r²SCAN gives Ni2Be3Si in R-3m a resistivity at 300 K of a square wire 8 nm wide in r2SCAN of 19.4 μΩ cm.
r²SCAN predicts that Ni2CuAl in I4/mmm has a resistivity at 300 K of a square wire 8 nm wide in r2SCAN of 9.3 μΩ cm.
r²SCAN gives Pt4ZnSi3 in Pmn21 a resistivity at 300 K of a square wire 8 nm wide in r2SCAN of 43.2 μΩ cm.
r²SCAN predicts that TbNiSi2 in Cmcm has a resistivity at 300 K of a square wire 8 nm wide in r2SCAN of 28.9 μΩ cm.
r²SCAN predicts that KCaAg8Au2 in Pmmm has a resistivity at 300 K of a square wire 8 nm wide in r2SCAN of 13.8 μΩ cm.
r²SCAN gives CuPdTe2 in P-3m1 a resistivity at 300 K of a square wire 8 nm wide in r2SCAN of 31.8 μΩ cm.
r²SCAN gives Ni3PtZn4 in Pmmm a resistivity at 300 K of a square wire 8 nm wide in r2SCAN of 10.3 μΩ cm.
r²SCAN gives Hf2BeC2 in R3m a resistivity at 300 K of a square wire 8 nm wide in r2SCAN of 46.4 μΩ cm.
r²SCAN predicts that RuOs in Pmma has a resistivity at 300 K of a square wire 8 nm wide in r2SCAN of 11.9 μΩ cm.
r²SCAN predicts that Au2InSb in P-6m2 has a resistivity at 300 K of a square wire 8 nm wide in r2SCAN of 29.4 μΩ cm.
r²SCAN gives LaV2B6 in Immm a resistivity at 300 K of a square wire 8 nm wide in r2SCAN of 27.0 μΩ cm.
r²SCAN gives RuRh3Be16Al4 in P-43m a resistivity at 300 K of a square wire 8 nm wide in r2SCAN of 50.7 μΩ cm.